First-principles data

## amorphous HfOxNy (O:N = 89:11)
r2SCAN with HSE06's shift results
remark: a learned potential made the glass
calculated Tauc gap: 4.33 eV
refractive index at 633 nm: 2.176

## amorphous Ge₀.₁₃Sb₀.₁₅Te₀.₄₈Se₀.₂₄
r2SCAN+rVV10 results
remark: a learned potential made the glass
density: 5.314 g/cm³
Young's modulus: 19.0 GPa
mean coordination: 2.52
mean bond length: 2.669 Å
formation energy: -0.0376 eV/atom

## amorphous HfBaAlOxNy (Hf:Ba:Al = 68:19:13, O:N = 69:31)
r2SCAN with HSE06's shift results
remark: a learned potential made the glass
calculated Tauc gap: 3.76 eV
refractive index at 633 nm: 2.150

## amorphous Sn₀.₇₈In₀.₁₇Si₀.₀₅O₁.₉₁₅
DFT-r2SCAN results
remark: a learned potential made the glass
static dielectric constant: 14.0

## amorphous Fe61Hf20B19
DFT-r2SCAN results
remark: a learned potential made the glass
density: 9.607 g/cm³
mean bond length: 2.592 Å
formation energy: -0.0496 eV/atom

## amorphous As₀.₂₃Se₀.₀₈S₀.₆₉
DFT-r2SCAN results
remark: a learned potential made the glass
static dielectric constant: 6.42

## amorphous HfAlOxNy (Hf:Al = 64:36, O:N = 50:50)
DFT-r2SCAN results
remark: a learned potential made the glass
static dielectric constant: 18.9

## amorphous Hf59Ta22Al19 oxide
DFT-r2SCAN results
remark: a learned potential made the glass
static dielectric constant: 17.0

## amorphous Ge₀.₂₁Si₀.₁₈S₀.₆₁
DFT-r2SCAN results
remark: a learned potential made the glass
static dielectric constant: 7.48

## amorphous Ge₀.₂₅Si₀.₂₇P₀.₁₁Te₀.₃₇
r2SCAN with HSE06's shift results
remark: a learned potential made the glass
refractive index at 1550 nm: 4.115

## amorphous In₀.₁₂Ge₀.₃₈Te₀.₅
r2SCAN with HSE06's shift results
remark: a learned potential made the glass
refractive index at 1550 nm: 4.616

## amorphous As₀.₂₄Sb₀.₄₁Te₀.₃₅
r2SCAN+rVV10 results
remark: a learned potential made the glass
density: 5.820 g/cm³
Young's modulus: 26.5 GPa
mean coordination: 2.80
mean bond length: 2.793 Å
formation energy: 0.0645 eV/atom

## amorphous Ta91Ti9 oxide
DFT-r2SCAN results
remark: a learned potential made the glass
static dielectric constant: 20.4

## amorphous Sb₀.₁₉Te₀.₈₁
a learned potential results
density: 6.078 g/cm³
number density: 28.94 atoms/nm³
mean coordination: 3.072

## amorphous Zn₀.₅₉Ga₀.₃Hf₀.₁₁O₁.₂₆
DFT-r2SCAN results
remark: a learned potential made the glass
static dielectric constant: 14.3

## amorphous HfLaOxNy (Hf:La = 68:32, O:N = 73:27)
DFT-r2SCAN results
remark: a learned potential made the glass
static dielectric constant: 21.7